crystal & case & theory & remark & initial-state O 1s core-level binding energy shift relative to the O average in the defect-free film [eV] & initial-state contribution to the O 1s binding energy shift, referenced to the same atom with no defect present [eV] \\
\hline
amorphous InGaZnO4 quenched at 3 K/ps & O atom (bonded to 3 In and 1 Ga; 3.37 Å from the defect) at interstitial H (charge -1; as H on metal; nearest metals In at 1.7 Å, Zn at 2.5 Å, Ga at 2.7 Å, Ga at 2.7 Å and Ga at 3.6 Å) & r²SCAN & not checked against measurements; a learned potential made the glass; usually not the lowest form at this charge; includes a lasting rearrangement of the glass; without the cell's charged background, about 0.2 eV higher per unit of positive charge; with the core hole its sign may differ & 0.65 & -0.06 \\